Computed values

At the r2SCAN+SOC level, Nb2MoZn [P4/mmm] (remark: doubtful: it includes the strain energy of another functional's geometry) shows a formation energy from the elements of -0.1 eV per atom. According to DFT (PBEsol), TbPo [Fm-3m] has a net magnetic moment μ of 2.8 μB per atom. At the DFT-LDA level, Zr3SiGe2 [C2/c] (remark: doubtful: it includes the strain energy of another functional's geometry) shows a formation energy from the elements of -0.9 eV per atom. At the r2SCAN+rVV10 level, a Te_I center in AuI [Cmme] (1 out of 16) shows a total spin moment ms of the cell of 0.990 μB and a largest single-site spin moment (m_max) of 0.396 μB.